Computed values

With ωB97M-V//ωB97X-D3(BJ), we obtain for the gas-phase dissociation ZnH(NEt2)⁻ → ZnH⁻ + NEt2 (remark: not checked against measurements; the ion is at best metastable) a dissociation energy at 0 K of 1.84 eV.
Calculations on the gas-phase dissociation CuBr⁺ → Cu + Br⁺ with ωB97M-V//ωB97X-D3(BJ) (remark: not checked against measurements; includes a large, rough spin-orbit shift) yield a dissociation energy at 0 K of 5.50 eV.
Calculations on MoFCl3⁺ → MoCl3⁺ + F (gas phase) with ωB97M-V//ωB97X-D3(BJ) (remark: not checked against measurements) yield a dissociation energy at 0 K of 4.57 eV.
With ωB97M-V//ωB97X-D3(BJ), we obtain for the gas-phase dissociation ZnEt(OtBu)⁻ → Zn(OtBu)⁻ + C2H5 (remark: not checked against measurements; the ion is at best metastable) a dissociation energy at 0 K of 1.13 eV.
Calculations on the breakup of the loosely bound anionic complex C2H5Br⁻ into free Br⁻ and neutral C2H5 in vacuum (parent molecule: bromoethane) with ωB97M-V//ωB97X-D3(BJ) (remark: not checked against measurements) yield a dissociation energy at 0 K of 0.18 eV.
Calculations on the gas-phase dissociation SnH2I2⁺ → SnHI2 + H⁺ with ωB97M-V//ωB97X-D3(BJ) (remark: not checked against measurements) yield a dissociation energy at 0 K of 7.25 eV.
Calculations on the gas-phase dissociation GaMeI⁺ → GaMe⁺ + I with ωB97M-V//ωB97X-D3(BJ) (remark: not checked against measurements) yield a dissociation energy at 0 K of 2.70 eV.
With ωB97M-V//ωB97X-D3(BJ), we obtain for the gas-phase dissociation HfCl3(NEt2)⁺ → HfCl3 + NEt2⁺ (rearranged) (remark: not checked against measurements) a dissociation energy at 0 K of 0.99 eV.